DFT results

| Formula | Case | Theory | Remark | Lower bound of the common logarithm of the ratio of the uptake rate on Mo(110) to that on H-terminated cristobalite SiO₂ at 150 °C | Lower bound of the common logarithm of the ratio of the uptake rate on Mo(110) to that on H-terminated cristobalite SiO₂ at 250 °C | Lower bound of the common logarithm of the ratio of the uptake rate on Mo(110) to that on H-terminated cristobalite SiO₂ at 350 °C | Upper bound of lg(r(Mo(110))/r(H-terminated cristobalite)) at T = 150 °C | Upper bound of lg(r(Mo(110))/r(H-terminated cristobalite)) at T = 250 °C | Upper bound of lg(r(Mo(110))/r(H-terminated cristobalite)) at T = 350 °C |
|---|---|---|---|---|---|---|---|---|---|
| bare Mo(110) versus α-cristobalite SiO2(101) with 4.9 Si-H per nm² | initial uptake of bis(ethylbenzene)molybdenum with no inhibitor, 10 Pa precursor partial pressure | transition-state theory on optB88-vdW//r²SCAN+rVV10 (no better than guessing on published processes) | r2SCAN+rVV10 missed its lab check on sticking probabilities; first steps on ideal surfaces, not a film's selectivity; the limits are for a further step that takes 1 s or no time; this approach missed its lab check on selectivity; uptake on H-terminated cristobalite is rough; uptake on Mo(110) may be too high | 15.7 | 13.5 | 12.0 | 24.6 | 21.1 | 18.3 |